| Compound | Case | Theory | Remark | Relative enthalpy ΔH at 298 K (isolated reactants taken as zero) [kJ mol⁻¹] |
|---|---|---|---|---|
| the reactant complex of the gas-phase ligand exchange Mo(CH2CHCH2)4 + AlCl3 → Mo(CH2CHCH2)3Cl + Al(CH2CHCH2)Cl2 | singlet | r²SCAN-D4//ωB97X-D3(BJ) | not checked against measurements | -77.4 |
| reactant complex of the gas-phase protolysis Hf(N(CH3)2)4 + N2H4 → Hf(N(CH3)2)3(NH2NH) + HN(CH3)2 | spin multiplicity 1 | r²SCAN-D4//ωB97X-D3(BJ) | not checked against measurements | -54.8 |
| the reactant complex of the gas-phase ligand exchange ReCl5 + SiH3N(CH3)2 → Re(N(CH3)2)Cl4 + SiH3Cl | triplet | r²SCAN-D4//ωB97X-D3(BJ) | not checked against measurements; strong spin-orbit coupling is left out | -76.8 |
| product complex (PC) of the gas-phase ligand-exchange reaction TaBr5 + Al(N(CH3)2)3 ⟶ Ta(N(CH3)2)Br4 + Al(N(CH3)2)2Br | spin multiplicity 1 | PW6B95-D3(BJ)//ωB97X-D3(BJ) | not checked against measurements | -215.1 |
| the reactant complex of the gas-phase abstraction Rh(C2H4)2(acac) + NH2 → Rh(CH3C(O)CHC(CH2)O)(C2H4)2 + NH3 | doublet; acac: acetylacetonate | r²SCAN-D4//ωB97X-D3(BJ) | not checked against measurements | -62.7 |
| an intermediate of the gas-phase protolysis RuCl2(CO)3 + N2H4 → Ru(NH2NH)Cl(CO)3 + HCl | singlet, whose only reacting bonds are the old H-N and the new Ru-N | ωB97M-V//ωB97X-D3(BJ) | not checked against measurements | -114.7 |
| product complex of the gas-phase ligand exchange Hf(N(CH3)2)4 + Si2H6 → HfH(N(CH3)2)3 + CH3N(CH3)SiH2SiH3 | spin multiplicity 1 | r²SCAN-D4//ωB97X-D3(BJ) | not checked against measurements | 3.4 |
| an intermediate of the gas-phase ligand exchange Co(CH2CHCH2)(CO)3 + AlI3 → CoI(CO)3 + Al(CH2CHCH2)I2 | singlet, with both the old and the new bonds | r²SCAN-D4//ωB97X-D3(BJ) (ωB97X-V for some structures) | not checked against measurements | -21.4 |
| reactant complex of the gas-phase abstraction Ir(cod)Cp + H → Ir(cyclo[CH2CH2CHCHCH2CHCHCH])Cp + H2 | doublet; cod: 1,5-cyclooctadiene | ωB97M-V//ωB97X-D3(BJ) | not checked against measurements | -62.4 |
| the reactant complex of the gas-phase protolysis Cu(hfac)(cod) + HCl → Cu(cod)Cl + Hhfac | singlet; Hhfac: hexafluoroacetylacetone (enol), cod: 1,5-cyclooctadiene, hfac: hexafluoroacetylacetonate | PW6B95-D3(BJ)//ωB97X-D3(BJ) | not checked against measurements | -27.6 |
| the product complex of the gas-phase ligand exchange Hf(N(CH3)2)3Cp + AlCl3 → Hf(N(CH3)2)2CpCl + Al(N(CH3)2)Cl2 | singlet | PBE0-D3(BJ)//ωB97X-D3(BJ) | not checked against measurements | -244.8 |
| reactant complex of the protolysis reaction ZnCl2 + (CH3)2NNH2 → Zn(CH3N(CH3)NH)Cl + HCl in the gas phase | spin multiplicity 1 | PBE0-D3(BJ)//ωB97X-D3(BJ) | not checked against measurements | -107.7 |
| reactant complex of the gas-phase abstraction Cu(P(CH3)3)(acac) + H → Cu(P(CH2)(CH3)2)(acac) + H2 | doublet; acac: acetylacetonate | r²SCAN-D4//ωB97X-D3(BJ) | not checked against measurements | -114.2 |
| reaction intermediate of SnH2Cl2 + AlH3 → SnH3Cl + AlH2Cl (ligand exchange, gas phase) | singlet, with both the reactant and the product bonds | PW6B95-D3(BJ)//ωB97X-D3(BJ) | not checked against measurements | -63.8 |
| entrance-channel complex of the gas-phase WOF4 + HF → W(OH)F5 addition | spin multiplicity 1 | ωB97M-V//ωB97X-D3(BJ) | not checked against measurements | -39.3 |
| product complex of the gas-phase protolysis Ru(CH3)Cp(CO)2 + N2H4 → Ru(NH2NH)(CH3)(CO)2 + CpH | spin multiplicity 1 | r²SCAN-D4//ωB97X-D3(BJ) | not checked against measurements | 44.7 |
| the reactant complex of the gas-phase ligand exchange Co(tmeda)Cl2 + SiH3N(CH3)2 → Co(N(CH3)2)(tmeda)Cl + SiH3Cl | quartet; tmeda: tetramethylethylenediamine | ωB97M-V//ωB97X-D3(BJ) | not checked against measurements | -39.5 |
| the product complex of the gas-phase silylation InF3 + SiH2Cl2 → In(SiHCl2)F2 + HF | singlet | PW6B95-D3(BJ)//ωB97X-D3(BJ) | not checked against measurements | -65.3 |
| reactant complex (RC) for the ligand-exchange reaction CoCl2 + SiH2Cl2 → CoHCl + SiHCl3 in the gas phase | quartet state | PW6B95-D3(BJ)//ωB97X-D3(BJ) | not checked against measurements | -39.1 |
| the reactant complex of the gas-phase protolysis Rh(MeCp)(chd) + HCOOH → Rh(HCOO)(chd) + MeCpH | singlet; MeCpH: 1-methylcyclopentadiene, chd: 1,3-cyclohexadiene | PW6B95-D3(BJ)//ωB97X-D3(BJ) | not checked against measurements | -27.4 |
| reactant complex (RC) for the ligand-exchange reaction Pt(CH2CHCH2)2 + BH3 → PtH(CH2CHCH2) + BH2CH2CHCH2 in the gas phase | spin multiplicity 1 | PW6B95-D3(BJ)//ωB97X-D3(BJ) | not checked against measurements | -48.6 |
| reactant complex (RC) for the ligand-exchange reaction ZrHCl3 + BH3 → ZrH2Cl2 + BH2Cl in the gas phase | spin multiplicity 1 | PW6B95-D3(BJ)//ωB97X-D3(BJ) | not checked against measurements | -221.5 |
| pre-reaction complex for the gas-phase abstraction reaction Al(C2H5)3 + F → Al(CH3CH)(C2H5)2 + HF | spin doublet | PW6B95-D3(BJ)//ωB97X-D3(BJ) | not checked against measurements | -396.3 |
| reactant complex (RC) for the ligand-exchange reaction SiH2ClCH3 + Al(CH3)3 → SiH2(CH3)2 + Al(CH3)2Cl in the gas phase | spin multiplicity 1 | PW6B95-D3(BJ)//ωB97X-D3(BJ) | not checked against measurements | -31.3 |
| product complex of the gas-phase ligand exchange TiCpCl3 + Zn(C2H5)2 → Ti(C2H5)CpCl2 + Zn(C2H5)Cl | spin multiplicity 1 | PW6B95-D3(BJ)//ωB97X-D3(BJ) | not checked against measurements | -58.6 |
| product complex of the vapor-phase ligand redistribution ZrF4 + TiCl4 → ZrClF3 + TiCl3F | spin multiplicity 1 | r²SCAN-D4//ωB97X-D3(BJ) | not checked against measurements | -53.2 |
| product complex of the gas-phase ligand exchange MoCp2Cl2 + Si2H6 → MoHCp2Cl + SiH3SiH2Cl | spin multiplicity 1 | r²SCAN-D4//ωB97X-D3(BJ) | not checked against measurements | -61.5 |
| the product complex of the gas-phase ligand exchange InF3 + SiCl(CH3)3 → InClF2 + SiF(CH3)3 | singlet | PW6B95-D3(BJ)//ωB97X-D3(BJ) | not checked against measurements | -177.3 |
| NiCl2···GeH4 precursor complex on the gas-phase oxidative-addition pathway to NiH(GeH3)Cl2 | triplet spin state | PBE0-D3(BJ)//ωB97X-D3(BJ) | not checked against measurements | -30.7 |
| reactant complex of the gas-phase silylation Sc(N(CH3)2)3 + Si2H6 → Sc(N(CH3)2)2(SiH3) + SiH3N(CH3)2 | spin multiplicity 1 | r²SCAN-D4//ωB97X-D3(BJ) | not checked against measurements | -39.9 |
| pre-reaction complex for the gas-phase abstraction reaction RhCl(CO)2 + GeH3 → Rh(CO)2 + GeH3Cl | spin doublet | ωB97M-V//ωB97X-D3(BJ) | not checked against measurements | -146.2 |
| product complex of the gas-phase ligand exchange MoO2(acac)2 + BCl3 → MoO2(acac)Cl + BCl2OC(CH3)(CHC(CH3)(O)) | singlet; acac: acetylacetonate | r²SCAN-D4//ωB97X-D3(BJ) | not checked against measurements | -134.7 |